Calculated properties

A vacant C site neighboring O at the C position (Va_C–O_C) in 4H-SiC (in its lowest form at each charge) was studied in DFT-HSE06 (remark: not checked against measurements), where its transition level above valence band (+1/0) equals 1.77 eV, its pressure coefficient of the transition level's height above the valence band (+1/0) equals 4 meV/GPa and its pressure coefficient of the transition level's depth below the conduction band (+1/0) equals -2 meV/GPa.